| compound | space group | case | method | remark | result | expt. |
|---|---|---|---|---|---|---|
| GaAlN2 | P3m1 | (11-20) surface, 6.3 Å film | HSE06@PBE | - | computed band gap 3.53 eV | - |
| Ta3NbS8 | Cm | neutral Ta vacancy (site 1 of 2), 24-atom cell | PBE+D3(BJ) | - | density of states within about 0.4 eV of the Fermi energy 0.597 states/eV per atom | - |
| orthorhombic RuB2 | - | - | DFT-LDA | - | density of states within about 0.2 eV of the Fermi energy 0.218 states/eV per atom | - |
| CoFe | Cmmm, orthorhombic | (010) surface plane, 11.9-Å-thick slab | DFT (PBEsol) | - | WF 5.02 eV | - |
| Sb2AsS2 | C2/m | (110) surface, 11.0 Å film | r2SCAN meta-GGA | - | VBM depth below vacuum 5.21 eV | - |
| Au3Mg2 | P-3m1, trigonal | (0001) surface plane, 11.2-Å-thick slab | LDA (VWN) | doubtful | density of states within about 0.2 eV of the Fermi energy 0.376 states/eV per atom | - |
| Y4Al2SnPbSi4 | P-1, triclinic | - | DFT (PBE) | doubtful: it includes the strain energy of another functional's geometry | ΔH_mix relative to Y2AlSnSi2 (C2/m) and Y2AlPbSi2 (C2/m) 1.978 meV atom⁻¹ | - |
| PdNiAl3 | P3m1, trigonal | (11-20) surface plane, 6.1-Å-thick slab | DFT (PBE) | - | WF 4.38 eV | - |
| chalcopyrite ZnSiAs2 | I-42d | - | DFT (PBEsol) | - | lattice parameter along the a axis 5.594 Å; unit-cell parameter c 10.93 Å; crystallographic density Dx 4.724 g/cm3; mean nearest-neighbor separation 2.387 Å; average nearest-neighbor distance around Zn (CN = 4) 2.438 Å | a = 5.611 Å (chalcopyrite, 298 K), density 4.7 g/cm³ (chalcopyrite) |
| WSiC2 | P3m1, trigonal | - | DFT (PBEsol) | - | volume per atom 11.5 Å³ per atom | - |
| HfVTe4 | P2/m, monoclinic | two-dimensional crystal, 1 ML | vdW-DF-cx | - | magnetic moment per atom 0.24 Bohr magnetons per atom | - |
| HfS3 | P2_1/m, monoclinic | - | PBE+D3(BJ) | - | volume per atom 19.8 Å³ per atom | - |
| Mg2SnSiN4 | I-4, tetragonal | neutral native Mg interstitial (Mg_{i}), simulation box of 32 atoms | DFT-LDA | - | largest displacement of a host atom 0.790 Å | - |
| SnSi7Ge8 | I-4m2, tetragonal | neutral interstitial H (H_{i}), simulation box of 32 atoms | DFT (PBE) | - | computed E_gap (HOMO-LUMO) 0.000 eV | - |
| Mo4S4Se3Te | Pm, monoclinic | Nb on the Mo site (Nb_{Mo}) (next to 5 S and 1 Se), with 12.5% niobium | r2SCAN meta-GGA | - | computed widest gap in the density of states around EF 0.598 eV; computed E_gap (HOMO-LUMO) 0.000 eV | - |
| rock-salt BaSe | - | (110) surface plane, 18.9-Å-thick slab | PBE+D3 | - | EA 2.29 eV | BaSe (cubic, Fm-3m): electron affinity 0.95 eV (298 K) |